Simulation summary

- EtCp adsorbed on Ru(10-11): RPBE//rev-vdW-DF2 (remark: the same calculation in rev-vdW-DF2 missed its lab check) formation energy (against CH4(g) and H2(g)) 7.10 eV
- an O vacancy with 2 N in place of 2 O beside it near the interface of amorphous HfO2 on amorphous InGaZn4O7, 0.6 Å into the amorphous InGaZn4O7 from interface 1: HSE06 hybrid DFT (remark: one site in one model; this method missed its lab check) isotropic Ga-69 hyperfine coupling of the atom with the most spin (charge state -1) 1419.2 MHz
- diamond-cubic Ge [Fd-3m], point defect In(Ge), charge -1, no free-carrier scattering, 1e20 defects/cm³: r2SCAN + T-matrix and Boltzmann transport (remark: this method missed its lab check on dopants that give free carriers) reduction of the lattice thermal conductivity at 300 K 28 %, added thermal resistivity at 300 K 6.4 m K/kW
- free-standing ZrO₂ slab (parent phase: tetragonal P42/nmc, orientation: (001), cation layers: 6), indexed on a 3.6 × 3.6 × 5.2 Å cell, with 1 × (3 O replaced by 2 N) on each face per 26 Å² cell: PBEsol on r2SCAN+rVV10 geometries (remark: not checked against measurements) energy of the crystal that it was cut from relative to the bulk monoclinic (P21/c) phase 78.7 meV per cation
- beta-Si3N4 [P63/m], Ba on Si's site: DD-RSH-CAM (remark: this charge state isn't settled) distance from the Ba atom to its nearest neighbour, N (charge +3) 2.48 Å, displacement of the Ba atom from the lattice site (charge +3) 1.36 Å, distance from the Ba atom to its nearest neighbour, N (charge -1) 2.43 Å, displacement of the Ba atom from the lattice site (charge -1) 2.27 Å, distance from the Ba atom to its nearest neighbour, N (charge -2) 2.41 Å, displacement of the Ba atom from the lattice site (charge -2) 2.25 Å
- the gas-phase dissociative electron attachment e⁻ + Ru(OAc)3 → Ru(OAc)2⁻ + OAc: ωB97M-V//ωB97X-D3(BJ) (remark: not checked against measurements) thermochemical threshold energy at 0 K 2.22 eV
- wurtzite GaN with Li on 4.17% of the cation sites and P on 4.17% of the cation sites, stress-free, one quasi-random Ga44Li2P2N48 cell, single domain: HSE06 hybrid DFT (remark: not checked against measurements) piezoelectric constant e33 0.74 C/m², piezoelectric constant e31 -0.40 C/m², piezoelectric constant e15 -0.28 C/m², piezoelectric constant e31,f of a clamped film -0.58 C/m²
- TaC [Fm-3m], in tension along [100], other stresses relaxed: DFT (PBEsol) (remark: not checked against measurements; in r2SCAN an instability sets in before the peak) engineering tensile strain at the peak stress 15 %
- 5-atom In nanocluster on ML h-BN, lowest flat-lying form: r2SCAN+rVV10 shortest In-In distance within the cluster 2.79 Å, shortest distance to a surface N atom 3.46 Å, net Bader charge on the cluster 0.13 e, net Hirshfeld spin moment on the cluster 1.0 μB, adhesion energy against the free cluster frozen in this shape (positive if bound) 0.77 eV
- CoAl(110) slab with Al/Co termination carrying adsorbed Al(acac)I2, acac: acetylacetonate: detailed balance with unit sticking on rev-vdW-DF2 (remark: this method missed its lab check on binding energies; an adsorbate has partly split; some starts fell apart, so it may be short-lived) log10 of the desorption rate constant in s⁻¹ (200 °C) -17.1, log10 of the desorption rate constant in s⁻¹ (300 °C) -11.0, log10 of the desorption rate constant in s⁻¹ (400 °C) -6.7
- wurtzite Al₀.₆₇Sc₀.₃₃N co-doped with Be on 4.17% of cation sites and O on 4.17% of anion sites, stress-free, one quasi-random Al30Sc16Be2N46O2 cell, single domain: HSE06 hybrid DFT (remark: not checked against measurements) elastic constant C11 300 GPa, elastic constant C12 141 GPa, elastic constant C13 128 GPa, elastic constant C33 203 GPa, elastic constant C44 103 GPa
- alpha-Al₂O₃, point defect Cu(Al), charge -1, spin 1/2, about C1 symmetry, nucleus: Cu with 6 O at 1.92 to 2.16 Å, part of the defect and with the most spin: DD-PBE0 on HSE06 geometries net spin on the atom (in its Voronoi cell) 0.816 electrons
- bare Mo(110) slab, bis(ethylbenzene)molybdenum adsorbed on a full inhibitor layer of bis(dimethylamino)dimethylsilane (bound by SiMe2(NMe2)2 → SiC6H17N2* + ½ H2; 2.0 per nm²), 1.54 nm² cell: r2SCAN+rVV10 shortest distance from the molecule's C to an inhibitor's H 2.60 Å, height of the precursor's Mo above the undisturbed layer's top heavy atom 2.4 Å, net Bader charge of the adsorbed molecule -0.01 e
- tetragonal (P42/nmc) ZrO₂ doped with Si on 3.12% of the cation sites, plus uncompensated vacancies on 1.56% of the O sites, stress-free, one quasi-random Zr31SiO63 cell: r2SCAN+rVV10 (remark: not checked against measurements) shortest edge of the pseudocubic cell 5.073 Å, middle edge of the pseudocubic cell 5.073 Å, longest edge of the pseudocubic cell 5.179 Å
- amorphous indium gallium oxide (In:Ga = 3:1 in atomic ratio) with interstitial fluorine, at a site where it rests at charge -1 as a fluoride ion, with F bonded to Ga at 1.86 Å, In at 2.55 Å, Fermi level at the conduction band minimum, against ½F2: HSE06 (relaxed in HSE06) (remark: a learned potential made the glass; not checked against measurements; one site in one model) formation energy (charge -1) -2.80 eV
- GaSb [F-43m], antimony on a gallium site at an antiphase domain boundary lying on (110), charge 0: r2SCAN (VASP) Bader charge of Sb (on the site nearest the fault plane) 0.0 e, shortest Sb-Ga distance (on the site nearest the fault plane) 2.694 Å, displacement of Sb off its site (on the site nearest the fault plane) 0.38 Å, Bader charge of Sb (far from the fault) 0.2 e, shortest Sb-Sb distance (far from the fault) 2.931 Å, displacement of Sb off its site (far from the fault) 0.06 Å